Calculated properties

At the HSE06 ΔSCF on r2SCAN+rVV10 geometries level, a C atom (in C16H40N4Ta; bonded to 2 H, N and C; one of 6 alike) of reacted Ta(NtBu)(NEt2)3 (turned into C16H40N4Ta (with H from the slab, on O)) on hydroxyl-covered monoclinic HfO2(-111) with OH densities of 2.3 nm⁻² (terminal) and 2.3 nm⁻² (bridging) (adsorbed at an areal density of 0.57/nm²) (remark: its lab check passed, but had no case like this; other products may be lower) shows a C 1s core-level binding energy (CLBE, from the surface's pre-adsorption vacuum level, aligned to one measured peak) of 290.37 eV.

According to r2SCAN ΔSCF on r2SCAN+rVV10 geometries, a C atom (in C3H5O2; bonded to 2 O and C) of reacted EtCOOH (split into C3H5O2 (on Zr) and H (on O)) on bare monoclinic-phase ZrO2 (-111) substrate (adsorbed at an areal density of 0.75/nm²) (remark: its lab check passed, but had no case like this; other products may be lower; less sure, as electrons probably drifted into a level that the hole pulls down) has a C 1s core-level binding energy (CLBE, from the surface's pre-adsorption vacuum level, aligned to one measured peak) of 293.65 eV.

According to PBEsol ΔSCF on r2SCAN+rVV10 geometries, a C atom (in a molecule with no bond to the surface; bonded to 2 O and C) of intact adsorbed tBuCOOH on hydroxylated α-Al2O3(0001), with 15.3 bridging OH per nm² (coverage 0.73 per nm²) (remark: less sure, as electrons probably drifted into a level that the hole pulls down) has a C 1s core-level binding energy (CLBE, from the surface's pre-adsorption vacuum level, aligned to one measured peak) of 292.97 eV.

According to r2SCAN ΔSCF on r2SCAN+rVV10 geometries, a C atom (bonded to 2 H, C and Al; C-C 1.54 Å, C-Al 1.95 Å) of intact adsorbed AlEt2Cl on silanol-terminated SiO2 (α-cristobalite, (101) face) with 4.9 single ≡Si–OH sites per nm² (adsorbed at an areal density of 0.61/nm²) (remark: its lab check passed, but had no case like this) has a C 1s core-level binding energy (CLBE, from the surface's pre-adsorption vacuum level, aligned to one measured peak) of 288.68 eV.

According to PBEsol ΔSCF on r2SCAN+rVV10 geometries, a C atom (in C8H19N2Ta; bonded to 2 H, N and C; C-N 1.46 Å, C-C 1.52 Å) of the adsorbed product of the step O-H* + O-Ta(NtBu)(NEt2)2* → (O)2Ta(NtBu)(NEt2)* + HNEt2 (earlier: Ta(NtBu)(NEt2)3 binds at O-H and loses NEt2 as HNEt2) on OH-terminated amorphous Ta2O5 (4.7 OH nm⁻²) (adsorbed at an areal density of 0.79/nm²) (remark: its lab check passed, but had no case like this; one small patch, and a learned potential made the glass; the surface is metastable, as it has a lower form; the product may have lower forms) has a C 1s core-level binding energy (CLBE, from the surface's pre-adsorption vacuum level, aligned to one measured peak) of 290.02 eV.

According to HSE06 ΔSCF on r2SCAN+rVV10 geometries, a C atom (in C12H29N3Ta; bonded to 2 H, N and C; 4.0 Å above the adsorbate-free surface's top heavy atom) of the adsorbed product of the step O-H* + Ta(NtBu)(NEt2)3 → O-Ta(NtBu)(NEt2)2* + HNEt2 on (0001)-oriented hexagonal La2O3 with a hydroxylated surface carrying 10.0 OH sites per nm² (adsorbed at an areal density of 0.83/nm²) (remark: its lab check passed, but had no case like this; one of several forms of this termination; the surface is metastable, as it has a lower form; the product may have lower forms; a little less sure, as it converged slowly) has a C 1s core-level binding energy (CLBE, from the surface's pre-adsorption vacuum level, aligned to one measured peak) of 289.14 eV.

At the HSE06 ΔSCF on r2SCAN+rVV10 geometries level, a C atom (in C4H10Ga; bonded to 2 H, C and Ga; one of 2 alike) of the adsorbed product of the step O-H* + GaEt3 → O-GaEt2* + C2H6 on hydroxylated rutile SnO2(110) with terminal OH groups at 4.7 per nm² and bridging OH groups at 4.7 per nm² (adsorbed at an areal density of 0.78/nm²) (remark: its lab check passed, but had no case like this; the product may have lower forms) shows a C 1s core-level binding energy (CLBE, from the surface's pre-adsorption vacuum level, aligned to one measured peak) of 288.69 eV.

At the PBEsol ΔSCF on r2SCAN+rVV10 geometries level, a C atom (in a molecule with no bond to the surface; bonded to 3 C and Ru; one of 2 alike) of intact adsorbed Ru(EtCp)2 on Ru(0001), with a full layer of H in fcc hollows (coverage 0.99 per nm²) (remark: its lab check passed, but had no case like this; the hole is probably overscreened in this small cell) shows a C 1s binding energy (referenced to the Fermi level, calibrated to one measured line) of 284.39 eV.

According to PBEsol ΔSCF on r2SCAN+rVV10 geometries, a C atom (bonded to 3 H and C; one of 3 alike) of intact adsorbed AlEt3 on AlN(0001), with NH2 on three in four of the top Al atoms and NH3 on the rest (coverage 1.00 per nm²) (remark: its lab check passed, but had no case like this; the slab has an unscreened polarization field; the slab's own field lowers the top's lines by roughly 0.55 eV against the substrate's) has a C 1s core-level binding energy (CLBE, from the surface's pre-adsorption vacuum level, aligned to one measured peak) of 288.24 eV.

At the PBEsol ΔSCF on r2SCAN+rVV10 geometries level, a C atom (in C2H5Zn; bonded to 2 H, C and Zn) of reacted ZnEt2 (split into C2H5Zn (on Ga and O) and C2H5 (on Ga)) on pristine β-Ga2O3(010) (adsorbed at an areal density of 0.73/nm²) (remark: its lab check passed, but had no case like this; the surface is metastable, as it has a lower form; other products may be lower) shows a C 1s core-level binding energy (CLBE, from the surface's pre-adsorption vacuum level, aligned to one measured peak) of 290.79 eV.

According to PBEsol ΔSCF on r2SCAN+rVV10 geometries, a C atom (in C10H14InO4; bonded to 3 H and C; one of 4 alike) of the adsorbed product of the step O-H* + In(acac)3 → O-In(acac)2* + Hacac on hydroxylated wurtzite ZnO(0001) (5.6 bridging OH/nm²) (adsorbed at an areal density of 0.92/nm²) (remark: its lab check passed, but had no case like this; the slab has an unscreened polarization field; the slab's own field lowers the top's lines by roughly 0.2 eV against the substrate's; the product may have lower forms) has a C 1s core-level binding energy (CLBE, from the surface's pre-adsorption vacuum level, aligned to one measured peak) of 288.97 eV.

According to PBEsol ΔSCF on r2SCAN+rVV10 geometries, a C atom (in C4H13N2Si; bonded to 3 H and N; 2.2 Å above the adsorbate-free surface's top heavy atom) of the adsorbed product of the step O-H* + SiH(NMe2)3 → O-SiH(NMe2)2* + HNMe2 on hydroxylated anatase TiO2(001), with 4.7 terminal OH per nm² (coverage 0.78 per nm²) (remark: its lab check passed, but had no case like this; the real surface's full reconstruction is left out; the product may have lower forms) has a C 1s core-level binding energy (CLBE, from the surface's pre-adsorption vacuum level, aligned to one measured peak) of 290.72 eV.

According to r2SCAN ΔSCF on r2SCAN+rVV10 geometries, a surface C atom (bonded to 3 C, and to C of the adsorbate; 0.1 Å above the adsorbate-free surface's top heavy atom; one of 4 alike) beside intact adsorbed pyridine on bare diamond(100), with symmetric dimers (2×1) (coverage 0.99 per nm²) has a C 1s core-level binding energy (CLBE, from the surface's pre-adsorption vacuum level, aligned to one measured peak) of 290.29 eV, a XPS chemical shift of C 1s from the substrate component of -0.66 eV, a C 1s XPS shift due to initial-state effects, measured from the substrate's own peak of -0.62 eV and a final-state relaxation term in BE(C 1s) − BE(substrate C 1s) of -0.04 eV.

According to r2SCAN ΔSCF on r2SCAN+rVV10 geometries, a C atom (in a molecule with no bond to the surface; bonded to 3 H and C; one of 6 alike) of intact adsorbed Mo(NtBu)2(NMe2)2 on (0001) face of beta-Si3N4 bearing 6.0 NH2 and 6.0 NH species per square nanometre (adsorbed at an areal density of 0.67/nm²) (remark: its lab check passed, but had no case like this) has a C 1s core-level binding energy (CLBE, from the surface's pre-adsorption vacuum level, aligned to one measured peak) of 289.45 eV.

At the HSE06 ΔSCF on r2SCAN+rVV10 geometries level, a C atom (in C4F6; bonded to 2 C and F) of reacted hexafluorobutadiene (inserted into a surface Ge-Si bond) on dimerized (100) face of Si0.5Ge0.5, each dimer carrying OH on its silicon atom and H on its germanium atom, with the OH groups zigzagging from side to side along the row (adsorbed at an areal density of 0.82/nm²) (remark: its lab check passed, but had no case like this; one random arrangement of the alloy; other products may be lower; less sure, as electrons probably drifted into a level that the hole pulls down) shows a C 1s core-level binding energy (CLBE, from the surface's pre-adsorption vacuum level, aligned to one measured peak) of 292.26 eV.

According to RPBE ΔSCF on r2SCAN+rVV10 geometries, a C atom (in C5H4; bonded to 2 C, and to 3 Rh of the surface) of the adsorbed product of the step C5H5* → C5H4* + H* (earlier: Cp is adsorbed alone) on bare (111)-oriented rhodium surface (adsorbed at an areal density of 1.01/nm²) (remark: its lab check passed, but had no case like this; the product may have lower forms) has a C 1s binding energy (referenced to the Fermi level, calibrated to one measured line) of 283.83 eV.

At the HSE06 ΔSCF on r2SCAN+rVV10 geometries level, a C atom (in C2H5; bonded to 3 H and C) of reacted GaEt3 (split into C4H10Ga (on As) and C2H5 (on Ga)) on clean GaAs(110) surface (adsorbed at an areal density of 0.74/nm²) (remark: its lab check passed, but had no case like this; other products may be lower) shows a C 1s core-level binding energy (CLBE, from the surface's pre-adsorption vacuum level, aligned to one measured peak) of 289.25 eV.

At the r2SCAN ΔSCF on r2SCAN+rVV10 geometries level, a C atom (bonded to 3 H and Ga) of intact adsorbed GaMe3 on structurally distorted (100)-oriented cubic TaN with a bare surface (adsorbed at an areal density of 0.65/nm²) (remark: its lab check passed, but had no case like this; the thin slab distorts; the surface is metastable, as it has a lower form; the slab is probably too thin, so it may be 0.4 eV off) shows a C 1s binding energy (referenced to the Fermi level, calibrated to one measured line) of 284.58 eV.

At the RPBE ΔSCF on r2SCAN+rVV10 geometries level, a C atom (bonded to H, 2 C and Ir, and to Ir of the surface) of intact adsorbed (1,5-cyclooctadiene)(ethylcyclopentadienyl)iridium on (2×2)-O_fcc/Ir(111) at θ_O = 0.25 (adsorbed at an areal density of 0.98/nm²) (remark: its lab check passed, but had no case like this) shows a C 1s binding energy (referenced to the Fermi level, calibrated to one measured line) of 284.88 eV.

At the r2SCAN ΔSCF on r2SCAN+rVV10 geometries level, a C atom (in C6H14NSi; bonded to H, N and 2 C; one of 2 alike) of reacted SiH3(NiPr2) (split into C6H14NSi (on Pd) and 3 × H (on Pd)) on bare (111)-oriented palladium surface (adsorbed at an areal density of 0.95/nm²) (remark: its lab check passed, but had no case like this; other products may be lower; the hole is probably overscreened in this small cell; a charge-transfer final state, so the main line may lie higher) shows a C 1s binding energy (referenced to the Fermi level, calibrated to one measured line) of 285.83 eV.

At the HSE06 ΔSCF on r2SCAN+rVV10 geometries level, a C atom (in C5HF6O2; bonded to 3 F and C; C-F 1.33 to 1.37 Å, C-C 1.54 Å) of reacted hexafluoroacetylacetone (enol) (split into C5HF6O2 (on In) and H (on O)) on hydroxylated bixbyite In2O3(111), with 3.4 bridging OH per nm² (coverage 0.56 per nm²) (remark: its lab check passed, but had no case like this; other products may be lower; less sure, as electrons probably drifted into a level that the hole pulls down) shows a C 1s core-level binding energy (CLBE, from the surface's pre-adsorption vacuum level, aligned to one measured peak) of 297.35 eV.

According to PBEsol ΔSCF on r2SCAN+rVV10 geometries, a C atom (bonded to 3 C and Ru; one of 2 alike) of intact adsorbed Ru(EtCp)2 on bare Cu2O(111) (coverage 0.81 per nm²) (remark: its lab check passed, but had no case like this; another termination may be more stable; the surface is metastable, as it has a lower form; less sure, as electrons probably drifted into a level that the hole pulls down) has a C 1s core-level binding energy (CLBE, from the surface's pre-adsorption vacuum level, aligned to one measured peak) of 290.32 eV.

At the HSE06 ΔSCF on r2SCAN+rVV10 geometries level, a C atom (in C2H4O2; bonded to 2 O and C, and to Si of the surface) of reacted acetic acid (inserted into a surface Si-Si bond) on bare Si(111), with adatoms and rest atoms (2×2) (coverage 0.65 per nm²) (remark: the real surface's full reconstruction is left out; other products may be lower) shows a C 1s core-level binding energy (CLBE, from the surface's pre-adsorption vacuum level, aligned to one measured peak) of 291.76 eV.

At the RPBE ΔSCF on r2SCAN+rVV10 geometries level, a C atom (in C2H5; bonded to 3 H and C) of the adsorbed product of the step ZnEt2 → ZnEt* + Et* on bare (111)-oriented silver surface (adsorbed at an areal density of 0.87/nm²) (remark: its lab check passed, but had no case like this; the product may have lower forms) shows a C 1s binding energy (referenced to the Fermi level, calibrated to one measured line) of 284.19 eV.

At the PBEsol ΔSCF on r2SCAN+rVV10 geometries level, a C atom (bonded to H, 2 C and Zr, and to W of the surface; one of 2 alike) of intact adsorbed ZrCp(NMe2)3 on bare W(110) (coverage 0.88 per nm²) (remark: its lab check passed, but had no case like this; partly dissociated, with a bond stretched by over 18%) shows a C 1s binding energy (referenced to the Fermi level, calibrated to one measured line) of 284.35 eV.

According to r2SCAN ΔSCF on r2SCAN+rVV10 geometries, a C atom (bonded to 3 H and Al; one of 2 alike) of intact adsorbed AlMe3 on clean GaN(10-10) surface (adsorbed at an areal density of 1.01/nm²) (remark: its lab check passed, but had no case like this; partly dissociated, with a bond stretched by over 18%; at best metastable, as a reacted form is lower) has a C 1s core-level binding energy (CLBE, from the surface's pre-adsorption vacuum level, aligned to one measured peak) of 288.36 eV.

According to HSE06 ΔSCF on r2SCAN+rVV10 geometries, a C atom (in C2H6Al; bonded to 3 H and Al; C-Al 1.99 Å) of the adsorbed product of the step O-H* + AlMe3 → O-AlMe2* + CH4 on Y2O3(111) (bixbyite, hydroxylated, bridging OH: 3.1 nm⁻²) (adsorbed at an areal density of 0.52/nm²) (remark: its lab check passed, but had no case like this; the product may have lower forms) has a C 1s core-level binding energy (CLBE, from the surface's pre-adsorption vacuum level, aligned to one measured peak) of 287.51 eV.

According to r2SCAN ΔSCF on r2SCAN+rVV10 geometries, a C atom (bonded to H and 2 C; one of 2 alike) of intact adsorbed thiophene on bare Ge(100), with buckled dimers (p(2×2)) (coverage 0.78 per nm²) (remark: its lab check passed, but had no case like this; less sure, as electrons probably drifted into a level that the hole pulls down) has a C 1s core-level binding energy (CLBE, from the surface's pre-adsorption vacuum level, aligned to one measured peak) of 288.97 eV.

According to r2SCAN ΔSCF on r2SCAN+rVV10 geometries, a C atom (in CO; bonded to O, and to 3 Ti of the surface) of the adsorbed product of the step CoCp(CO)2 → Co(C5H5)(CO)* + CO* on bare (0001)-oriented titanium surface (adsorbed at an areal density of 0.84/nm²) (remark: its lab check passed, but had no case like this; the product may have lower forms) has a C 1s binding energy (referenced to the Fermi level, calibrated to one measured line) of 283.58 eV.

According to PBEsol ΔSCF on r2SCAN+rVV10 geometries, a C atom (bonded to 3 H and C; one of 12 alike) of intact adsorbed Hf(OtBu)4 on bare (110)-oriented molybdenum surface (adsorbed at an areal density of 0.65/nm²) (remark: its lab check passed, but had no case like this) has a C 1s binding energy (referenced to the Fermi level, calibrated to one measured line) of 284.80 eV.

According to RPBE ΔSCF on r2SCAN+rVV10 geometries, a C atom (bonded to 3 H and C, and to Ti of the surface; one of 2 alike) of intact adsorbed Ti(OiPr)4 on clean C54-TiSi2(001) (adsorbed at an areal density of 0.64/nm²) (remark: its lab check passed, but had no case like this; the thin slab distorts; the surface is metastable, as it has a lower form) has a C 1s binding energy (referenced to the Fermi level, calibrated to one measured line) of 285.03 eV.

According to PBEsol ΔSCF on r2SCAN+rVV10 geometries, a C atom (in a molecule with no bond to the surface; bonded to H, 2 C and Ru; one of 8 alike) of intact adsorbed Ru(EtCp)2 on bare MgO(100) (coverage 0.71 per nm²) (remark: its lab check passed, but had no case like this) has a C 1s core-level binding energy (CLBE, from the surface's pre-adsorption vacuum level, aligned to one measured peak) of 289.29 eV.